DFT-r2SCAN gives a Ga atom (neighbours O at 1.91, 1.93, 2.05, 2.10 and 2.12 Å; H at 1.76 Å; nearest metal Ga at 2.99 Å; 1.76 Å from the defect) at an O vacancy holding one H (charge -1; as H on metal; the missing O was bonded to 2 In and 1 Ga; nearest metals Zn at 1.5 Å, In at 1.9 Å, Zn at 2.1 Å, Zn at 2.6 Å and Ga at 3.0 Å) in amorphous InGaZnO4 (cooled at 270 K/ps) (remark: not checked against measurements; a learned potential made the glass; metals trap two of the electrons, and in HSE06 such forms are almost never as stable as charge +1; includes a lasting rearrangement of the glass; without the cell's charged background, about 0.2 eV higher per unit of positive charge; with the core hole its sign may differ) an initial-state Ga 1s binding-energy shift (relative to its element's mean in the defect-free film) of 0.19 eV and an initial-state Ga 1s binding-energy shift (relative to the same atom without the defect) of -0.12 eV.
DD-PBE0 on HSE06 geometries gives Ti_i in beta-Si3N4 (charge 0, spin 1, about Ci symmetry, nucleus: Si with 4 N at 1.73 to 1.74 Å, 3.47 Å from the atom with the most spin, mean of 2 alike, the higher in isotropic coupling's size of 2 such) (remark: this charge is never the stable one) a net spin on the atom (in its Voronoi cell) of 0.009 electrons.
DFT-HSE06 predicts that O vacancy close to the Si(001)/Si4O5N2 interface (2.7 Å into the amorphous Si4O5N2 from interface 2, at a site bonded to 2 Si) (remark: one site in one model) has a net spin moment (charge state 0) of 0.00 μB and a shortest distance across the vacancy, Si-Si (charge state 0) of 2.55 Å.
ωB97M-V//ωB97X-D3(BJ) predicts that the gas-phase ligand exchange Cu(Me-amd) + Si2H6 → CuH + CH3NC(CH3)N(CH3)SiH2SiH3 (Me-amd: N,N'-dimethylacetamidinate) (remark: not checked against measurements) has a reaction enthalpy at 298 K of -13.9 kJ/mol, a Gibbs energy of reaction at 100 °C and 1 bar of -5.2 kJ/mol, a Gibbs energy of reaction at 200 °C and 1 bar of -2.3 kJ/mol, a Gibbs energy of reaction at 300 °C and 1 bar of 0.6 kJ/mol and a Gibbs energy of reaction at 400 °C and 1 bar of 3.5 kJ/mol.
DFT-r2SCAN gives a nearest-neighbor H_i–P_Ge pair in α-Ge (at the measured lattice, charge 0) (remark: such values missed their lab check; one k-point can split like atoms by about 0.3 eV) an initial-state Ge 2p binding-energy shift from the perfect crystal (one atom 6.2 Å from the defect's centre) of -0.12 eV.
PBEsol on r²SCAN+rVV10 geometries predicts that a substrate-free film of 6 cation layers cut parallel to (10-10) from a wurtzite-type AlN crystal (P63mc) (2×1 cell, with 4 H2O taken up on each face per 31 Å² cell) (remark: the same calculation in r2SCAN+rVV10 missed its lab check) has a surface energy (mean of both faces, relative to the crystal and free H2O at 0 K) of -2.3 J/m² and an energy change from the bare film (per H2O taken up, negative if favorable) of -2.262 eV.
ωB97M-V//ωB97X-D3(BJ) gives the F⁻ + BF2(OH2)⁺ ion-pair channel of gas-phase BF3(OH2) under electron impact (remark: not checked against measurements) a thermochemical threshold energy at 0 K of 9.72 eV.
DFT-PBEsol gives SrAuIn (Pnma) (r2SCAN structure, axes b < a < c) a mean Fermi velocity of 5.53 ×10⁵ m/s.